PBEsol ΔSCF on r²SCAN+rVV10 geometries gives a C atom (bonded to 3 F and C; one of 2 alike) of intact adsorbed hexafluoroacetylacetone (enol) on bare (010) surface of NiSi (space group Pnma, b < a and b < c) (surface concentration Γ = 0.89 nm⁻²) (remark: not checked against measurements; the thin slab distorts; the surface is metastable, as it has a lower form) a core-level C 1s binding-energy shift (relative to C bonded to 3 F and C in gaseous Hhfac, 1.32, 1.34, 1.35 and 1.54 Å from its heavy neighbours, after adding the adsorbate-free surface's work function) of -2.18 eV. r²SCAN+rVV10 with HSE06 band edges gives F in an interstitial position in cubic In4AsP3 in P-43m (ordered alloy) (remark: a lower state may be missing) a highest stable charge of 0.00 e and a lowest stable charge of -1 e. LC-ωPBE-D3(BJ)/SMD//B3LYP-D4 gives the Ge wet-etch step modeled by Ge-Ge cleavage of the GeH(OH)2-GeH3 cluster with HF in water (3 added explicit waters, c(etchant) = 1 mol/L, along the associative path) (remark: this method missed its lab check; the change with temperature is unreliable; ωB97M-V's barriers for Ge and SiGe are far above those from measured etch rates) a log10 of the Eyring rate per bond in s⁻¹ (80 °C, 1 mol/L of etchant) of -12.4. ωB97X-D3(BJ) predicts that the ligand redistribution SiH2Cl2(g) + Zn(C2H5)2(g) → SiHCl2CH2CH3(g) + ZnH(C2H5)(g) has a Si-C distance (new bond in the first product) of 1.85 Å, a Si-C Mayer bond order (new bond in the first product) of 1.10, a Hirshfeld charge on the Si in the first product of 0.36 e, a Zn-H distance (new bond in the second product) of 1.54 Å, a Zn-H Mayer bond order (new bond in the second product) of 0.94 and a Hirshfeld charge on the Zn in the second product of 0.41 e. LAK + Landauer transport gives the CsCl-type RuAl(110) / Ti-terminated rock-salt TiN(111) (7 atomic planes) / CsCl-type RuAl(110) junction (bottom/middle/top, surface cell ratio 6:10:6, ε_max = 1.6%, in-plane rotation of close-packed rows between adjacent crystals 19° (lower interface), 19° (upper interface)) (remark: the same calculation in r2SCAN missed its lab check on sharp joins of pure metals; an idealized interface) a specific resistance of 3.47 fΩ m², a mean electron reflection probability of 82.6 % and a Landauer conductance per area of 0.2378 ×10¹⁵ S/m². transition-state theory on ωB97M-V//r²SCAN+rVV10 predicts that the reaction O-H* + SiHCl3 → O-SiHCl2* + HCl (first ligand exchange) on α-cristobalite SiO2(101) with 4.9 single silanols per nm² (1.63 nm² cell) (remark: r2SCAN+rVV10 missed its lab check on barriers) has a log10 of the rate of crossing the barrier in s⁻¹ (from the gas at 1 Torr, per free site, 100 °C) of -4.7, a log10 of the rate of crossing the barrier in s⁻¹ (from the gas at 1 Torr, per free site, 200 °C) of -3.6, a log10 of the rate of crossing the barrier in s⁻¹ (from the gas at 1 Torr, per free site, 300 °C) of -2.9, a log10 of the rate of crossing the barrier in s⁻¹ (from the gas at 1 Torr, per free site, 400 °C) of -2.3, a log10 of the rate constant of crossing the barrier in s⁻¹ (from the adsorbed state, 100 °C) of 1.0 and a log10 of the rate constant of crossing the barrier in s⁻¹ (from the adsorbed state, 200 °C) of 3.2. ωB97M-V//ωB97X-D3(BJ) gives the gas-phase electron–ReF3 collision process yielding the ReF2⁺ fragment ion, a neutral F atom and 2 free electrons (remark: not checked against measurements) a thermochemical threshold energy at 0 K of 13.91 eV. r²SCAN + Boltzmann transport with a constant relaxation time predicts that ScAuAl in P-62c (r2SCAN structure) (remark: this method missed its lab check on Hall coefficients for a constant mean free path; so anisotropic that a polycrystal's value can lie far from the mean) has an ordinary weak-field Hall coefficient at 295 K (negative if electron-like) (field along a) of 2.67 ×10⁻¹⁰ m³/C, an ordinary weak-field Hall coefficient at 295 K (negative if electron-like) (field along c) of 43.3 ×10⁻¹⁰ m³/C and an ordinary weak-field Hall coefficient at 295 K (negative if electron-like) (averaged over directions) of 16.2 ×10⁻¹⁰ m³/C.